First-principles data

compound & space group & case & method & remark & result \\
\hline
gaseous ZrCl2(NEtMe) & - & name: dichloro(ethylmethylamido)zirconium & binary-encounter-Bethe (BEB) theory on Hartree-Fock orbitals with an ωB97M-V threshold & not checked against measurements; Hartree-Fock's electronic state may differ from DFT's & electron-impact ionization rate coefficient (Maxwellian electrons, kT = 2 eV) 7.8e-16 m³/s; electron-impact ionization rate coefficient (Maxwellian electrons, kT = 3 eV) 4.9e-15 m³/s; electron-impact ionization rate coefficient (Maxwellian electrons, kT = 5 eV) 2.9e-14 m³/s; electron-impact ionization rate coefficient (Maxwellian electrons, kT = 10 eV) 1.4e-13 m³/s \\
gas-phase reaction B(OMe)3 → B(OMe)2 + OMe & - & - & CCSD(T)//PBE0-D3(BJ) & not checked against measurements & bond dissociation enthalpy at 298 K 566.4 kJ/mol \\
gas-phase reaction RuI3 + NH3 → RuI2(NH2) + HI & - & - & PBE0-D3(BJ) & not checked against measurements; the saddle lies below the separated products; the products need a change of spin; the barrier from the reactants' complex may be much higher & activation enthalpy at 298 K (one step, from separated reactants) 76.5 kJ/mol; activation entropy at 298 K and 1 bar (one step, from separated reactants) -133 J/(mol K) \\
Si & Fd-3m & interstitial Ni at the 30° Shockley partial, Burgers vector 1/6⟨112⟩, line along ⟨110⟩, glide plane (111), core structure: glide set, with its core atoms paired along the line, one defect per 15.4 Å of line & dielectric-dependent r²SCAN hybrid on r²SCAN geometries & the same calculation in r2SCAN missed its lab check & binding energy to the dislocation (positive if they attract, charge 0) 0.64 eV \\
gas-phase reaction Se(NiPr2)2 → Se(NHiPr)(NiPr2) + propene & - & - & PBE0-D3(BJ) & not checked against measurements & reaction enthalpy at 298 K 66.3 kJ/mol; reaction entropy at 298 K and 1 bar 193 J/(mol K) \\
BaAg₂ & P6/mmm & crystal structure from r2SCAN & LAK + Boltzmann transport with a constant relaxation time & the same calculation in r2SCAN missed its lab check on Hall coefficients for a constant mean free path & ordinary weak-field Hall coefficient at 295 K (negative if electron-like) (field along a) -4.59 ×10⁻¹⁰ m³/C; ordinary weak-field Hall coefficient at 295 K (negative if electron-like) (field along c) -5.61 ×10⁻¹⁰ m³/C; ordinary weak-field Hall coefficient at 295 K (negative if electron-like) (averaged over directions) -4.93 ×10⁻¹⁰ m³/C \\
bilayer of α-In2Se3 (fourfold side down) on α-In2Se3 (fourfold side up) in AcBbA AbBcA stacking & - & in-plane lattice strained -2% along both axes, site letters run upward, cations lowercase and anions uppercase & r²SCAN+rVV10 & not checked against measurements; a layer's own planes slip at some shifts, so it may keep its form only by symmetry & energy relative to AcBbA BcCaB stacking 82.18 meV per unit cell; interlayer spacing between the facing atomic planes 3.887 Å \\
sphalerite-structure AlN:B (25 at.% of cations) & - & zero pressure, one Al₃₆B₁₂N₄₈ SQS & r²SCAN+rVV10 & not checked against measurements & energy relative to the wurtzite phase 17.9 meV per formula unit \\
OH elimination from gaseous P(OH)₃⁺ yielding P(OH)₂⁺ & - & - & ωB97M-V//ωB97X-D3(BJ) & not checked against measurements & dissociation energy at 0 K 2.63 eV \\
free-standing ZrO₂ slab (parent phase: monoclinic P21/c, orientation: (100), cation layers: 6) & - & HCl uptake: 1 per 28 Å² per face & PBEsol on r²SCAN+rVV10 geometries & not checked against measurements; sensitive to the arrangement of H & magnitude of the difference between its faces' vacuum levels 0.00 eV \\
hydroxylated (001) surface of anatase TiO₂ with 4.7 terminal OH groups per nm² & - & In atom (in C2H6In; bonded to 2 C, and to 2 O of the surface) of the adsorbed product of the step O-H* + InMe3 → O-InMe2* + CH4, adsorbed at an areal density of 0.78/nm² & PBEsol ΔSCF on r²SCAN+rVV10 geometries & not checked against measurements; the real surface's full reconstruction is left out; the product may have lower forms & core-level In 3d5/2 binding-energy shift (relative to In bonded to 3 C in gaseous InMe3) -0.57 eV \\
a-InGaZnO₄ (6.9 OH/nm²) & - & C atom (in CH4AlO; bonded to 3 H and Al) of the adsorbed product of the step O-AlMe2* + H2O → O-AlMe(OH)* + CH4 (earlier: AlMe3 monomer binds at O-H and loses Me as CH4), adsorbed at an areal density of 0.86/nm² & r²SCAN on r²SCAN+rVV10 geometries & one small patch, and a learned potential made the glass; the surface is metastable, as it has a lower form; the product may have lower forms & Bader charge of C (ground state) -0.74 e; Bader charge of C (with the core hole, counting its charge) -1.36 e; adsorbate's gain of Bader electrons with the core hole (which overstates the charge transfer) 0.11 \\
Si2N• center near the Si₄O₅N₂/Si(001) interface & - & 4.6 Å into the amorphous Si4O5N2 from interface 2, total charge 0, reaction: N-H + H′2 → N-H′ + HH′ & RPBE + transition-state theory with a kT/h prefactor & one path at one site in one model; not checked against measurements & log10 of the zero-point-corrected reverse rate per second (at 125 °C) -23.4; log10 of the zero-point-corrected reverse rate per second (at 400 °C) -8.3 \\
sandwich of non-crystalline Al₂O₃ between molybdenum (110) slabs enriched in oxygen by 6.2 atoms per nm² & - & Mo atom (bonded to 11 Mo at 2.52 to 3.18 Å; bonded to the added Mo; in the electrode's outer plane) at Mo on Al's site (1.9 Å into the amorphous Al2O3 from the electrode's outer plane) in a stack & r²SCAN ΔSCF & atoms' shifts narrowly missed their lab check; one small model of the interface; the stack has a lower, rebuilt form; includes a wider rearrangement of the stack & core-level Mo 3d5/2 binding energy (from the Fermi level, calibrated to one measured line) 227.75 eV; core-level Mo 3d binding-energy shift (relative to the mean line inside the electrode without the defect) -0.32 eV \\
Ru(0001), with a quarter layer of O in hcp hollows (2×2) & - & S atom (bonded to 2 H, and to Ru of the surface) of intact adsorbed H2S, coverage 0.99 per nm² & PBEsol ΔSCF on r²SCAN+rVV10 geometries & not checked against measurements & core-level S 2p3/2 binding-energy shift (relative to S bonded to 2 H in gaseous H2S, after adding the adsorbate-free surface's work function) -1.20 eV \\
amorphous In-Ga-Zn-O (In:Ga:Zn = 2:3:1) & - & O atom (of a hydroxyl; neighbours Ga at 2.02 Å (which has 5 O), Ga at 2.06 Å (5 O), Zn at 2.06 Å (5 O); H at 0.985 Å; 0.98 Å from the defect) at interstitial H (charge +1; as a hydroxyl; nearest metals Ga at 2.6 Å, Zn at 2.6 Å, Ga at 2.6 Å, Ga at 2.9 Å and Ga at 3.3 Å) & r²SCAN & such values missed their lab check; a learned potential made the glass & quadrupole coupling C_Q of ¹⁷O -5.54 MHz; field-gradient asymmetry η 0.29 \\
gaseous IrCl3(NH2) & - & name: amidotrichloroiridium & CCSD(T)//ωB97X-D3(BJ) & not checked against measurements; spin-contaminated & vertical ionization energy 9.72 eV \\
gaseous Ti(NH2)3 & - & name: triamidotitanium & ωB97M-V//ωB97X-D3(BJ) & - & Ti 3d share of the orbital emptied by vertical ionization 78 %; Ti 4s share of the orbital emptied by vertical ionization 16 %; share of the orbital emptied by vertical ionization that lies outside the free atoms' occupied shells 4 %; root-mean-square radius of the orbital emptied by vertical ionization 1.2 Å \\
AlEt3 adsorbed on a free monolayer of WSe2 & - & coverage 0.66 per nm², intact & RPBE-D3//r²SCAN+rVV10 & not checked against measurements; counts from the monomer, though the vapour can be largely dimers & adsorption energy (negative if bound) -0.89 eV \\
amorphous In-Zn-O with In:Zn = 5:1 & - & metal atom (of those within 4 Å) whose 1s level changes most at an O vacancy (charge +2) & LAK ΔSCF on r²SCAN geometries & not checked against measurements; a learned potential made the glass; without the cell's charged background, about 0.2 eV higher per unit of positive charge; some sites aren't minima in HSE06; some sites include a lasting rearrangement of the glass & core-level In 3d binding-energy shift (relative to its element's mean in the defect-free film, mean over 7 sites where that is In) 0.39 eV; core-level In 3d binding-energy shift (relative to its element's mean in the defect-free film, lowest of 7 sites where that is In) -0.13 eV; core-level In 3d binding-energy shift (relative to its element's mean in the defect-free film, highest of 7 sites where that is In) 0.61 eV \\
monoclinic Ga₂O₃ & - & Na incorporated on the Ga sublattice (Na_Ga), Wyckoff letter i, multiplicity 4, bonded to 6 O, mean bond length 1.99 Å & HSE & - & distance from the Na atom to its nearest neighbour, O (charge +3) 2.17 Å; displacement of the Na atom from the lattice site (charge +3) 0.95 Å; distance from the Na atom to its nearest neighbour, O (charge +1) 2.14 Å; displacement of the Na atom from the lattice site (charge +1) 0.17 Å; distance from the Na atom to its nearest neighbour, O (charge -1) 2.11 Å; displacement of the Na atom from the lattice site (charge -1) 0.06 Å \\
isolated neutral He–Pd atom pair & - & collision treated classically, repulsive wall only, lowest state found, as a function of relative translational energy & scalar-relativistic Hartree-Fock & not checked against measurements & momentum-transfer cross section (at 100 eV) 1.51 Å²; momentum-transfer cross section (at 300 eV) 0.789 Å²; momentum-transfer cross section (at 1000 eV) 0.336 Å²; momentum-transfer cross section (at 3000 eV) 0.121 Å² \\
elementary step CH₂CHC(O)CHCCC* + O* → CH₂CC(O)CHCCC* + OH* on Ir(211) & - & - & rev-vdW-DF2 & the barrier may be far too high, as the path may not begin at the reactant's lowest pose & C-H distance in the transition state (breaking bond) 1.52 Å; H-O distance in the transition state (forming bond) 1.38 Å; magnitude of the transition state's imaginary frequency (rigid slab) 1573 cm-1; net Bader charge on the adsorbate in the transition state -1.43 e; zero-point correction to the forward barrier -0.20 eV \\
HfZrO₄ & Pc & Si–H defect pair (Si_Hf–Hᵢ), polar orthorhombic phase, Hf and Zr in alternate (001) planes, charge +1, atom: Si with 6 O at 1.77 to 1.88 Å, part of the defect & r²SCAN & - & Bader charge of Si (ground state) 3.20 e \\